First-principles data

cubic Rb<sub>3</sub>SeO<sub>4</sub>H in P-43m / GGA-PBEsol / total (electronic + ionic) dielectric constant 6.3
triclinic InAu<sub>2</sub>AsS<sub>4</sub> in P1, at 2 GPa / r²SCAN / total (electronic + ionic) dielectric constant 13.6
cubic FrCdCl<sub>3</sub> in Pm-3m, +0.75% shear strain between [110] and [001] / GGA-PBEsol / total (electronic + ionic) dielectric constant 11.4
Sr5SSe4 in I4/mmm, at 1 GPa / r²SCAN / total (electronic + ionic) dielectric constant 10.3
AcBr2I in Cmcm, +1% uniaxial strain along [010] / GGA-PBEsol / total (electronic + ionic) dielectric constant 10.3
tetragonal Zr<sub>2</sub>Rh<sub>2</sub>BiSb in P-4m2 / GGA-PBEsol (remark: doubtful) / total (electronic + ionic) dielectric constant 24.0
tetragonal Li<sub>2</sub>Ca<sub>2</sub>AsP in P-4m2 / r²SCAN+D3(BJ) / total (electronic + ionic) dielectric constant 9.6
rhombohedral CsK<sub>2</sub>Cu<sub>3</sub>As<sub>2</sub> in R-3m, at 8 GPa / r²SCAN (remark: doubtful) / total (electronic + ionic) dielectric constant 11.2
monoclinic Li<sub>2</sub>YScS<sub>4</sub> in P2/m / GGA-PBEsol / total (electronic + ionic) dielectric constant 20.0
monoclinic lead(II) titanate in P2<sub>1</sub>/m / r²SCAN / total (electronic + ionic) dielectric constant 25.8; vs measured: PbTiO3 (P4mm): static permittivity = 203 (eps33, constant stress, poled)
tetragonal Sc<sub>4</sub>Cu<sub>4</sub>O<sub>4</sub>SSe<sub>3</sub> in P4mm / GGA-PBEsol / total (electronic + ionic) dielectric constant 33.0
AgGaSe2 in P42/m / GGA-PBEsol / total (electronic + ionic) dielectric constant 6.8; vs measured: AgGaSe2 (I-42d): static permittivity = 10.48 (along c, 300 K, infrared)
cubic Cs<sub>2</sub>LiGaCl<sub>6</sub> in Fm-3m, at 1 GPa / r²SCAN / total (electronic + ionic) dielectric constant 17.2
tetragonal aluminum orthoniobate in I-4m2, started as Imm2 / GGA-PBEsol / total (electronic + ionic) dielectric constant 23.0; vs measured: AlNbO4 (C2/m): static permittivity = 12 (ceramic, at microwave frequency)
monoclinic Na<sub>2</sub>Ga<sub>2</sub>O<sub>2</sub>SSe in Pm, +2% biaxial strain in the (001) plane / r²SCAN / total (electronic + ionic) dielectric constant 7.0
Ga2Te5 in I4/m, +2.4% uniaxial strain along [001] / GGA-PBEsol (remark: doubtful) / total (electronic + ionic) dielectric constant 25.4
hexagonal NaAcSbH in P-6m2 / GGA-PBEsol (remark: doubtful) / total (electronic + ionic) dielectric constant 23.8
monoclinic monocalcium gallate in P2<sub>1</sub>/m, on the lattice of CaAl2O4 / GGA-PBEsol / total (electronic + ionic) dielectric constant 11.1; vs measured: unstrained CaGa2O4 (phase not stated): static permittivity = 10.6 (ceramic, at microwave frequency, sintered at 1275 C)
BeTe in F-43m / GGA-PBEsol / total (electronic + ionic) dielectric constant 8.6
rhombohedral BaB<sub>2</sub>PbO<sub>6</sub> in R-3, +1% biaxial strain in the (10-10) plane / r²SCAN / total (electronic + ionic) dielectric constant 12.5
CsTlO2 in R-3m / r²SCAN / total (electronic + ionic) dielectric constant 16.4
cubic rubidium hexafluorozirconate in Fm-3m / GGA-PBEsol / total (electronic + ionic) dielectric constant 11.2
MgTiF6 in C2/m / r²SCAN / total (electronic + ionic) dielectric constant 6.2
orthorhombic dibarium silicate in Fddd, on the lattice of Sr2SiO4 / r²SCAN / total (electronic + ionic) dielectric constant 8.4
orthorhombic RbLiBr<sub>2</sub> in Immm, at 1.5 GPa / r²SCAN+D3(BJ)-ATM / total (electronic + ionic) dielectric constant 5.5
wurtzite BeO in P63mc, +2% biaxial strain in the (10-10) plane, other dimensions held / r²SCAN / total (electronic + ionic) dielectric constant 7.4; vs measured: unstrained BeO (P63mc): static permittivity = 7
RbIrSe2 in R3m / GGA-PBEsol (remark: doubtful) / total (electronic + ionic) dielectric constant 12.2
rhombohedral FrKI<sub>2</sub> in R-3m, +3% biaxial strain in the (0001) plane / r²SCAN / total (electronic + ionic) dielectric constant 5.5
orthorhombic LaYO3 in Pnma, at 6 GPa / GGA-PBEsol / total (electronic + ionic) dielectric constant 37.4; vs measured: LaYO3 (Pnma): static permittivity = 29 (film, La2O3 and Y2O3 combined 1:1)
tetragonal Li<sub>2</sub>InAlTe<sub>4</sub> in I-4 / GGA-PBEsol / total (electronic + ionic) dielectric constant 9.3
monoclinic Cu<sub>2</sub>AgAl<sub>3</sub>S<sub>6</sub> in C2 / r²SCAN / total (electronic + ionic) dielectric constant 7.9
tetragonal BaSrCu<sub>2</sub>S<sub>2</sub>F<sub>2</sub> in P4mm / r²SCAN / total (electronic + ionic) dielectric constant 13.0